Ba2Cu(AsO4)2 [C2/m, No. 12] by r²SCAN+U -> phonon mean free path at 50% cumulative lattice thermal conductivity at 300 K (BTE, r2SCAN+U) 13.9 nm, four-phonon scattering fraction for heat-carrying modes at 300 K from the Boltzmann transport equation with r2SCAN+U 17.8 %
Ti3Si2 [P4/mbm, No. 127] by r2SCAN meta-GGA -> √⟨v_F²⟩ 3.07 10⁵ m/s, a-axis plasma frequency 2.91 eV, Drude plasma frequency for E ∥ b 2.91 eV, unscreened plasma frequency along c 4.33 eV
Sc2Rh5ZnB2 [P4/mbm, No. 127] by r2SCAN meta-GGA -> total magnetic moment per atom 0.0 μ_B/atom
Mg3ZnS4 [P-43m, No. 215] by r2SCAN meta-GGA -> modulus of rigidity 24 GPa, elastic modulus 63 GPa
Cu5Au [Cmmm] by r²SCAN+rVV10 -> cell volume per atom 12 Å³ per atom
Hg3Br2 [Fdd2] by HSE06 hybrid DFT -> theoretical electronic band gap 1.9 eV
La3In5O12 [Ia-3d, No. 230] by HSE06 hybrid DFT -> theoretical lowest direct bandgap 3.71 eV, theoretical band gap with SOC 3.70 eV, mass density 6.61 g/cm^3, signed distance to the hull of all other phases (positive above) 27 meV/atom
Sm4RhTl [F-43m, No. 216] by r2SCAN meta-GGA (remark: 4f moments left out) -> total magnetic moment per atom 0.0 μ_B/atom
LiLuTeS [P3m1, No. 156] by r²SCAN+rVV10 -> total magnetic moment per atom 0.0 μ_B/atom
Cu3As [Pm-3m] by r2SCAN meta-GGA -> spin polarization of the current (negative for minority spin) 0.00 %, smallest principal value of the plasma frequency tensor 7.54 eV, intraband plasma frequency maximised over crystal directions 7.54 eV, ρ × λ 8.9 10⁻¹⁶ Ω m², (ρλ)_min (best transport axis) 8.9 10⁻¹⁶ Ω m², resistivity–mean free path product along the least favorable axis 8.9 10⁻¹⁶ Ω m²
RbPtAg [Aem2, No. 39] by r²SCAN+rVV10 -> cell volume per atom 25 Å³ per atom
MgSc2S3 [P-3m1, No. 164] by r2SCAN meta-GGA -> cell volume per atom 18 Å³ per atom